Computed values

Within r2SCAN, ZrIrCuAl (P-43m) is found to have a reflectance at 589 nm of 36.33 %, an extinction coefficient at 589 nm of 1.588, a refractive index at 193 nm of 1.649 and an extinction coefficient at 193 nm of 2.553.

Within HSE06, MoTa₅W₄ (P4/mmm, No. 123) is found to have a density of states within about 0.2 eV of the Fermi level of 0.620 states/eV per atom.

Within PBEsol, Ag₂AlCa (P6₃/mmc, No. 194) is found to have a volume of 20.6 Å³/atom.

Within r2SCAN, rock-salt zinc sulphide (started as rocksalt) is found to have an energy relative to the wurtzite structure of 311.6 meV/atom.

BCuTa (Cmcm, No. 63) (at 8 GPa) was studied in MVS, where its density of states within about 0.2 eV of the Fermi level equals 0.338 states/eV per atom.

PdPt₃Sn₈ (Pm3̄m, No. 221) was studied in PBEsol (remark: doubtful), where its density of states within about 0.4 eV of the Fermi level equals 0.423 states/eV per atom.

Cu₂O₄Zn (Fd3̄m, No. 227) was studied in PBEsol, where its net moment equals 0.48 μB/atom.

C₂FeY (Cc, No. 9) was studied in TASK, where its density of states within about 0.2 eV of the Fermi level equals 0.443 states/eV per atom.

AgCoCuIr (Pmm2, No. 25) was studied in LDA, where its net moment equals 0.45 μB/atom.

Al₃AsInP₂Sb (Cm, No. 8) (+1% biaxial strain in the (100) plane) was studied in MN12-SX, where its calculated band gap equals 1.30 eV.

FeMn₃Ni₆Pt₂ (Pmm2, No. 25) was studied in HSE06, where its density of states within about 0.4 eV of the Fermi level equals 0.287 states/eV per atom, its spin polarisation near the Fermi level equals -32.24 % and its largest spin moment on one atom equals 4.023 μB.

double perovskite Ba₂O₆ScTa was studied in MACE-MPA-0+D3(BJ) (machine-learned potential), where its energy of formation equals -3.43 eV/atom.

Within r²SCAN+D3(BJ), HfS₄Se₄Ti₂Zr (C2/m, No. 12) (at 4 GPa) is found to have a lattice constant a of 11.31 Å, a lattice constant b of 7.054 Å, a lattice constant c of 8.296 Å, a density of 5.505 g/cm³, a mean distance to the nearest neighbour of 2.480 Å and a shortest distance from Se to its first shell of neighbours of 2.537 Å.

Ag₃S₄TlZr (P4̄3m, No. 215) (+1% biaxial strain in the (001) plane) was studied in LAK, where its mean electron mass equals 0.70 m_e.

Within HSE06@PBE, a sheet of BiSb3SeTe5 (+4% uniaxial strain in its plane, at right angles to a shortest lattice vector) (remark: doubtful) is found to have an electron affinity of 4.33 eV.

Within HSE12s, PdSb₃Ta₂ (P4̄m2, No. 115) (on the lattice of Hf2PdSb3) is found to have a density of states within about 0.2 eV of the Fermi level of 0.542 states/eV per atom.

Within r2SCAN, Au₄Hf₂SSe₅ (Pm, No. 6) (remark: doubtful: so small a gap may close between the k-points) is found to have a median energy of the optical transitions of 3.231 eV.

Hf2MoIn (P4/mmm) was studied in WC, where its density of states within about 0.2 eV of the Fermi level equals 0.562 states/eV per atom and its mean Fermi velocity equals 4.209 10⁵ m/s.

Within MACE-MPA-0 (machine-learned potential), infinite-layer SrCuO2 (P4/mmm) (-2.4% biaxial strain in the (100) plane) is found to have an energy relative to the unstrained cell of 10.16 meV/atom and a mean in-plane stress, positive in tension of -5.273 GPa.

As₂Se₃ (arsenic selenide) (C2/m, No. 12) (-2% uniaxial strain along [010]) was studied in PBE0, where its calculated smallest direct gap equals 1.687 eV. As measured, unstrained As2Se3 (phase not stated) has a smallest direct gap of 2.0 eV (single crystal, 300 K, optical absorption).

Within r2SCAN, Al3PAs2 (I-4m2) is found to have a hole mass (harmonic mean over directions) of 0.299 m_e, a shear modulus (Hill average) of 47.43 GPa, a Young's modulus (Hill average) of 119.1 GPa, an elastic constant C11 of 154.0 GPa and an elastic constant C12 of 30.46 GPa.

Within PBEsol, CuSe₇SnY₃ (P6₃, No. 173) (on the lattice of La3CuSnSe7) is found to have a calculated smallest direct gap of 1.296 eV.

Al₄BaO₄Se₄Sr (C222, No. 21) was studied in PBEsol, where its calculated smallest direct gap equals 2.626 eV.

Within PET-MAD-S 1.6+D3(BJ) (machine-learned potential), C₆H₄F₄Br₂P₂ (P1̄, No. 2) is found to have a volume of 15.8 Å³/atom.

CuCrS₂ (copper chromium disulfide) (R3m, No. 160) was studied in PBEsol, where its energy of formation equals -0.36 eV/atom.

Within r2SCAN, atokite (Pd₃Sn) (-2% biaxial strain in the (001) plane) is found to have an energy relative to the unstrained cell of 9.209 meV/atom and a mean in-plane stress, positive in tension of -4.721 GPa.

Br₆MgSbTl (P312, No. 149) was studied in PBEsol, where its density equals 4.515 g/cm³, its mean distance to the nearest neighbour equals 2.752 Å, its lattice constant a equals 7.042 Å, its lattice constant c equals 7.108 Å and its mean distance from the Mg site to its 6 nearest neighbours equals 2.672 Å.

BaFeO₆Rh (P312, No. 149) (at 1.5 GPa) was studied in PBEsol+SOC (remark: doubtful), where its density of states within about 0.2 eV of the Fermi level equals 0.284 states/eV per atom, its largest spin moment on one atom equals 1.777 μB and its largest orbital moment on one atom, in size equals 0.014 μB.

CrMnRh4Al2 (P4/mmm) was studied in PBEsol, where its net moment equals 0.88 μB/atom.

Within LDA, BiIn₂Se (R3̄m, No. 166) (on the lattice of In2BiTe) is found to have a bulk modulus of 38 GPa.

Within r²SCAN+rVV10, Co₃Pd (P6̄m2, No. 187) is found to have a density of states within about 0.2 eV of the Fermi level of 0.781 states/eV per atom, a mean Fermi velocity of 3.567 10⁵ m/s, a spin polarisation near the Fermi level of -66.44 % and a largest spin moment on one atom of 1.941 μB.

AgGaO₂ (silver gallium oxide) (Pna2₁, No. 33) (+1% biaxial strain in the (100) plane, other dimensions held) was studied in TM (remark: doubtful: the gap is so narrow that the bands may be inverted), where its hole mass (harmonic mean over directions) equals 4.467 m_e.